DFT results

Formula & Space group & Case & Functional & Result \\
\hline
Ac₂CoMnO₆ & No. 12 & transition: Curie & r²SCAN+U fit to orders, Monte Carlo & TC (energy-mapping method) 310 K \\
Sc₅Ni₃C₆ & No. 25 & - & DFT (r2SCAN) & magnetic moment per atom 0.00 Bohr magnetons per atom \\